Calculated properties

Crystal & System & Method & Remark & Result \\
\hline
rhombohedral InGaZnO$_{4}$ (R3m) with Ta substituting for 11.1% of the In (1.4×10²¹ dopants per cm³) & crystal with Ga and Zn in separate layers, periodic array of neutral dopants, at the undoped r2SCAN lattice, site symmetry m & DFT (r2SCAN) & not checked against measurements; the cell's shape limits the site symmetry & mean nearest-neighbour distance of tantalum 2.023 Å; shortest bond length around Ta 1.999 Å; longest bond length around Ta 2.052 Å; Ta displacement from the substitutional site 0.04 Å; average bond length of the replaced host atom before doping 2.188 Å \\
tantalum-doped 2H-WSe$_{2}$ (P63/mmc) at a doping level of 6.7×10²⁰ atoms/cm³ (4.17% W-site substitution) & bulk layered crystal, periodic array of neutral dopants, at the undoped r2SCAN+rVV10 lattice, site symmetry -6m2 & r²SCAN+rVV10 & not checked against measurements & mean nearest-neighbour distance of tantalum 2.565 Å; Ta displacement from the substitutional site 0.00 Å; average bond length of the replaced host atom before doping 2.533 Å \\
tantalum-doped 2H-MoTe$_{2}$ (P63/mmc) at a doping level of 4.1×10²⁰ atoms/cm³ (3.12% Mo-site substitution) & bulk layered crystal, periodic array of neutral dopants, at the undoped r2SCAN+rVV10 lattice, site symmetry -6m2 & r²SCAN+rVV10 & not checked against measurements & mean nearest-neighbour distance of tantalum 2.763 Å; Ta displacement from the substitutional site 0.00 Å; average bond length of the replaced host atom before doping 2.722 Å \\